Calculated properties

compound & symmetry & case & lab value & functional & remark & result \\
\hline
Fe₅ZnO₈ & F4̄3m, cubic & neutral Fe monovacancy (VFe) (6-fold site), 28-site supercell & - & DFT-PBEsol & - & mean outward shift of the defect site's first shell of neighbours 0.189 Å; largest shift of a host atom 0.296 Å \\
BaSeO4 & Pnma & (100) surface, 9.2 Å film & - & LAK & doubtful: it includes the strain energy of another functional's geometry & surface energy 0.62 J/m2 \\
Zr₃Cu₄Si₂ & P6̄2m, hexagonal & - & - & SevenNet-l3i5 (machine-learned potential) & - & formation energy -0.53 eV/atom \\
CaMg & Cmmm & - & - & MACE-MPA-0 (machine-learned potential) & - & volume 31.4 Å³/atom \\
2H-MoSe₂ & - & neutral Mo on the Se site (MoSe), +3.6% biaxial strain in the (0001) plane, 24-atom supercell & - & DFT (LDA) & - & largest spin moment on one atom 1.699 μB \\
WSi₂ & - & thin (001)-oriented layer, around 8 angstroms thick, outermost silicon swapped out for germanium & - & DFT-r2SCAN & - & calculated band gap 0.00 eV \\
ordered W₀.₅Mo₀.₅N & Imm2, orthorhombic & neutral interstitial N (Nᵢ), 32-site supercell & - & DFT-PBE & - & largest shift of a host atom 0.365 Å \\
cubic CsHgCl₃ & Pm3̄m, cubic & - & - & DFT (LDA) & doubtful & longitudinal speed of sound in a polycrystal 3.469 km/s; transverse speed of sound in a polycrystal 1.712 km/s; elastic Debye temperature 187.5 K \\
NbWC₂ & P6̄m2, hexagonal & P replacing C (PC) (next to 3 Nb and 3 W), 1 in every 16 substituted & - & TPSS & - & density of states within about 0.4 eV of the Fermi level 0.367 states/eV per atom \\
CsAg2I3 & Cmcm & - & - & DFT-PBEsol & - & mean electronic relative permittivity 4.316; long-wavelength refractive index (mean over directions) 2.078 \\
Y₂O₃ & R3̄c, rhombohedral & - & Y2O3 (cubic, Ia-3): band gap = 5.6 eV & WC & - & calculated smallest direct gap 4.586 eV \\
(111)-oriented Ni surface & - & 10.0 Å thick film & - & DFT-PBE & - & magnetic moment 0.65 μB/atom \\